DFT results

compound & symmetry & system & theory & result \\
\hline
Ca$_2$Cu$_4$GaSi$_3$ & P$\bar{4}$m2, #115 & neutral Ca vacancy defect ($\mathrm{Vac_{Ca}}$), 30-atom cell & mBEEF & density of states within about 0.4 eV of the Fermi level 0.408 states/eV per atom \\
MgNiSi$_3$ & C2/m, #12 & Co on the Ni site ($\mathrm{Co_{Ni}}$), 1 in 10 & GGA-PBEsol & density of states within about 0.4 eV of the Fermi level 0.265 states/eV per atom \\
Ca2BiS & R-3m & O substituting for S, 1 in 7 & r²SCAN & density of states within about 0.4 eV of the Fermi level 0.176 states/eV per atom \\
Ru$_7$Ir$_3$ & P$\bar{6}$m2, #187 & Cu on the Ru site ($\mathrm{Cu_{Ru}}$) (site 1 of 4), 14.3% Cu & rev-vdW-DF2 & density of states within about 0.4 eV of the Fermi level 0.909 states/eV per atom \\
Ti8Ru3Pd & P4/mmm & - & r2SCAN+SOC & density of states within about 0.4 eV of the Fermi level 0.862 states/eV per atom \\
Ti6TaMoCu4 & I4/mmm, no. 139 & - & vdW-DF3-opt2 & density of states within about 0.4 eV of the Fermi level 1.243 states/eV per atom \\
LaIrO$_5$ & C2/c, #15 & N on the O site ($\mathrm{N_{O}}$) (site 1 of 3), 5% N & HSE & density of states within about 0.4 eV of the Fermi level 0.021 states/eV per atom; spin polarisation near the Fermi level 60.31 %; net spin moment of the cell 5 μB; largest spin moment on one atom 0.771 μB \\
Zr$_2$N$_2$Te & P$\bar{3}$m1, #164 & neutral Te vacancy defect ($\mathrm{Vac_{Te}}$), 30-atom cell & rev-vdW-DF2 & density of states within about 0.4 eV of the Fermi level 0.207 states/eV per atom \\
Nb5Ir4Rh & P4/mmm & Pt substituting for Rh, 1 in 4 & r²SCAN & density of states within about 0.4 eV of the Fermi level 0.770 states/eV per atom \\
TaWMoSe$_6$ & Cm, #8 & - & HSE12 & density of states within about 0.4 eV of the Fermi level 0.228 states/eV per atom \\
WTiSn$_2$S$_8$ & C2/m, #12 & neutral S vacancy defect ($\mathrm{Vac_{S}}$) (next to 2 Sn and 1 Ti), 24-atom cell & r²SCAN & density of states within about 0.4 eV of the Fermi level 0.324 states/eV per atom \\
Ti$_3$Ni$_4$ & R$\bar{3}$, #148 & - & MS-PBEl & density of states within about 0.4 eV of the Fermi level 0.787 states/eV per atom \\
Ba2LaYSe4 & P2/m & neutral Y-on-Ba antisite (site 2 of 2), 32-atom cell & GGA-PBEsol & density of states within about 0.4 eV of the Fermi level 0.421 states/eV per atom \\
La$_4$Ga$_3$Tl & Pmm2, #25 & - & GAM & density of states within about 0.4 eV of the Fermi level 1.499 states/eV per atom \\
TiRu$_4$NiAl$_2$ & R$\bar{3}$m, #166 & neutral Ru vacancy defect ($\mathrm{Vac_{Ru}}$) (14-fold site), 32-atom cell & GGA-PBEsol & density of states within about 0.4 eV of the Fermi level 0.751 states/eV per atom \\
MgCu2Zn10 & P-1 & Au substituting for Cu (site 2 of 2), 1 in 4 & r²SCAN & density of states within about 0.4 eV of the Fermi level 0.264 states/eV per atom \\
TaIr2Ga & P4/mmm & neutral H interstitial, 32-atom cell & DFT-LDA & density of states within about 0.4 eV of the Fermi level 0.372 states/eV per atom \\
HfZrTaSe$_6$ & P3m1, #156 & - & HSE06+D3(BJ) & density of states within about 0.4 eV of the Fermi level 0.223 states/eV per atom \\
RuCo7Ni4 & P3m1 & - & WC & density of states within about 0.4 eV of the Fermi level 1.109 states/eV per atom; spin polarisation near the Fermi level -45.32 %; largest spin moment on one atom 1.732 μB \\
ZnC & P6$_3$/mmc, #194 & - & DFT-LDA & density of states within about 0.4 eV of the Fermi level 0.140 states/eV per atom \\
Sn$_5$Ge$_2$Si$_5$ & Pm, #6 & Pb on the Sn site ($\mathrm{Pb_{Sn}}$) (next to 1 Ge and 3 Sn), 1 in 10 & optB88-vdW & density of states within about 0.4 eV of the Fermi level 0.121 states/eV per atom \\
TaMoFe4 & F-43m & W substituting for Mo, 1 in 4 & r²SCAN & density of states within about 0.4 eV of the Fermi level 0.767 states/eV per atom; spin polarisation near the Fermi level 9.71 %; net spin moment of the cell 38.75 μB; largest spin moment on one atom 2.475 μB \\
cubic Ru$_4$NdSb$_{12}$ & Im-3 & Pd substitutional on Ru, with 12.5% palladium & GGA-PBEsol & density of states within about 0.4 eV of the Fermi level 0.482 states/eV per atom; spin polarisation near the Fermi level 65.88 %; net spin moment of the cell 6.158 μB; largest spin moment on one atom 3.164 μB \\
Hf$_4$N$_5$ & I4/m, #87 & - & r2SCAN+SOC & density of states within about 0.4 eV of the Fermi level 0.179 states/eV per atom \\